Calculated properties

WB2 on ZnTe(110)
functional: r2SCAN with HSE06 band edges
remark: this method failed its lab check
Schottky barrier height for electrons: 1.14 eV
Schottky barrier height for holes: 0.82 eV

α-Co2Si (001)/hexagonal AlN (11-20) interface
functional: r2SCAN+rVV10 with HSE06 band edges
remark: this method failed a lab check: a barrier's change between two metals on one substrate
Schottky barrier height for electrons: 2.82 eV
Schottky barrier height for holes: 2.83 eV